DFT results

Mo2WSeS5, free-standing 2D crystal | Stillinger-Weber (force field) (remark: doubtful: the cell and its end members may not have kept one structure) | ΔE_mix vs. isostructural 2D Mo3SeS5 and 2D W3SeS5 0.078 meV atom⁻¹